DFT results

r²SCAN run on LuNi in Cmcm finished: shear modulus = 29 GPa, Young's modulus = 80 GPa
r²SCAN run on Mn6Fe4Ge5Si in Cm finished: shear modulus = 69 GPa, Young's modulus = 167 GPa
r²SCAN+rVV10 run on ZrNb2S6 in P63/mcm finished: shear modulus = 29 GPa, Young's modulus = 71 GPa
r²SCAN+U run on Mg₅Mn₂O₈ in Immm finished: shear modulus = 103 GPa, Young's modulus = 251 GPa
r²SCAN run on Nb₂In₄Ga in P4/mbm finished: shear modulus = 68 GPa, Young's modulus = 168 GPa
r²SCAN run on TaNi₁₃Pd₂Al₄ in P4/m finished: shear modulus = 94 GPa, Young's modulus = 244 GPa
r²SCAN run on NdPtSb in F-43m finished: shear modulus = 42 GPa, Young's modulus = 112 GPa
r²SCAN run on K2NiF4-type Ca₂SiO₄ in I4/mmm finished: shear modulus = 112 GPa, Young's modulus = 276 GPa [observed: Ca2SiO4 (phase not stated): Young's modulus = 140 GPa]
r²SCAN run on K3Pd8Hg in P3m1 finished: shear modulus = 20 GPa, Young's modulus = 54 GPa
r²SCAN run on Ba₄Nb₁₄O₂₃ in Cmmm finished: shear modulus = 98 GPa, Young's modulus = 250 GPa
r²SCAN run on Ti₃C₂N in Immm finished: shear modulus = 214 GPa, Young's modulus = 511 GPa
r²SCAN+rVV10 run on LaGaN in Cmcm finished: shear modulus = 55 GPa, Young's modulus = 141 GPa
r²SCAN run on Ti₄V₂NiPd in Pmmm finished: shear modulus = 60 GPa, Young's modulus = 158 GPa
r²SCAN run on CsTb₃Ni₂Cu₆Si₆As₂ in P-4m2 finished: shear modulus = 48 GPa, Young's modulus = 120 GPa
r²SCAN run on Rh₅AsP₂ in I4/mmm finished: shear modulus = 57 GPa, Young's modulus = 153 GPa
r²SCAN run on Au5Zn in R32 finished: shear modulus = 18 GPa, Young's modulus = 51 GPa
r²SCAN run on Sr₃VO₄(AsO₄) in R3 finished: shear modulus = 41 GPa, Young's modulus = 107 GPa
r²SCAN run on TiWC2 in P4/mmm finished: shear modulus = 228 GPa, Young's modulus = 557 GPa
r²SCAN+rVV10 run on GeP2N4 in Pna21 finished: shear modulus = 76 GPa, Young's modulus = 182 GPa
r²SCAN run on RbPtSb in P2₁3 finished: shear modulus = 15 GPa, Young's modulus = 42 GPa
r²SCAN+rVV10 run on Al₈O₇Cl₈ in Pmm2 finished: shear modulus = 34 GPa, Young's modulus = 82 GPa
r²SCAN run on Ti₅N₆ in Cmc2₁ finished: shear modulus = 145 GPa, Young's modulus = 363 GPa
r²SCAN+rVV10 run on WMoSe₂S₂ in P3m1 finished: shear modulus = 40 GPa, Young's modulus = 96 GPa
r²SCAN+rVV10 run on Ba₃Ge₄Te in Pnma finished: shear modulus = 14 GPa, Young's modulus = 36 GPa
r²SCAN+rVV10 run on CuIn31P31At in Cm finished: shear modulus = 32 GPa, Young's modulus = 83 GPa
r²SCAN+rVV10 run on RuTeS in Pbca finished: shear modulus = 95 GPa, Young's modulus = 233 GPa
r²SCAN run on MnCr₂O₆ in P4₂/mnm finished: shear modulus = 122 GPa, Young's modulus = 316 GPa
r²SCAN run on BaAg₃Al₂ in Cmcm finished: shear modulus = 27 GPa, Young's modulus = 71 GPa
r²SCAN run on ZnTa₂O₄ in P6₃/mmc finished: shear modulus = 63 GPa, Young's modulus = 169 GPa
r²SCAN run on PbDyCuSe3 in Pnma finished: shear modulus = 26 GPa, Young's modulus = 67 GPa
r²SCAN+rVV10 run on Pt₂AuSb₂Te₄ in P-3m1 finished: shear modulus = 36 GPa, Young's modulus = 91 GPa
r²SCAN run on Fe₅Ni₇ in C2/m finished: shear modulus = 80 GPa, Young's modulus = 211 GPa